Computed values

Formula; Case; Theory; Remark; Result
gaseous Si(O)Me; name: methyloxosilicon; ωB97M-V//ωB97X-D3(BJ); -; "contribution of silicon 3p atomic orbitals to the molecular orbital that loses an electron on vertical ionization 27 %; contribution of silicon 3s atomic orbitals to the molecular orbital that loses an electron on vertical ionization 25 %; contribution of oxygen 2p atomic orbitals to the molecular orbital that loses an electron on vertical ionization 23 %; contribution of carbon 2p atomic orbitals to the molecular orbital that loses an electron on vertical ionization 13 %; proportion of the orbital vacated on vertical ionisation lying outside the occupied shells of the free atoms 6 %; r.m.s. radius of the orbital that loses an electron on vertical ionisation 1.7 Å"
decomposition of adsorbed Si(CH₃)(OH) to adsorbed CH₃ and adsorbed SiOH on the W(110) surface; -; r2SCAN+rVV10//rev-vdW-DF2; not checked against measurements; energy of reaction with all species adsorbed separately -0.74 eV
atomic H adsorbed on Ir(111) precovered with 1.2 (EtCp) per nm²; 1.61 nm² cell; optB88-vdW//rev-vdW-DF2; the same calculation in rev-vdW-DF2 missed its lab check on clean surfaces; ΔE_form, H₂(g) reference -0.28 eV
4H-carborundum; carbon-site titanium (Ti_C), at the 2b Wyckoff position with 4 Si nearest neighbours, average distance 1.88 Å; hybrid DFT (HSE06); this method missed its lab check on levels; "E_ZPL (electron capture, initial charge +2) 1.61 eV; Franck–Condon shift for electron capture at charge +2 0.29 eV; mean phonon energy of the q → q − 1 electron-capture transition with q = +2 86 meV; HR factor S, lower limit (e⁻ capture, charge state +2) 3.4; classical ΔEb for nonradiative electron capture at charge +2 1.48 eV; PL peak position for radiative electron capture by the +2 charge state 1.32 eV"
Mg solute at the Rh Σ5(210)[001] STGB (fcc); substitutional at Rh site, 1.24 solute atoms/nm²; LAK + Landauer transport; "the same calculation in r2SCAN missed its lab check on pure metals' clean boundaries; may not be converged"; "change in specific resistance relative to the clean grain boundary 0.067 fΩ m²; resistance-area product 0.368 fΩ m²; ⟨R⟩, average electron reflection probability 46.6 %; Landauer conductance per unit area 1.266 ×10¹⁵ S/m²"
polar orthorhombic ZrO₂ (space group Pca2_1) with 3.12% of the cations replaced by In and 3.12% by Ta; zero external stress, single Zr₃₀InTaO₆₄ SQS cell, lowest-lying free (unconstrained) switching path found, 32-f.u. cell; DFT (LDA); not checked against measurements; barrier height for polarization switching 32.9 meV per formula unit
three-coordinated Ge defect (2 × Ge, 1 × O neighbors) near the interface of Ge(001) with GeO₂; 0.9 Å into the Ge from interface 1, total charge 0, reaction: Ge-H → H in one of that atom's back bonds; RPBE; "one path at one site in one model; not checked against measurements"; "energy barrier from the initial state to the transition state 1.10 eV; reverse reaction barrier 0.53 eV; reaction energy, ΔE 0.56 eV"
neutral Ne atom interacting with a neutral Co atom in vacuum; lowest state found, referenced to the free atoms; scalar-relativistic LDA; not checked against measurements; "two-body interaction energy at 0.15 Å separation 9265.4 eV; two-body interaction energy at 0.2 Å separation 5256.0 eV; two-body interaction energy at 0.25 Å separation 3287.2 eV; two-body interaction energy at 0.3 Å separation 2215.6 eV; two-body interaction energy at 0.35 Å separation 1518.3 eV; two-body interaction energy at 0.4 Å separation 1038.6 eV"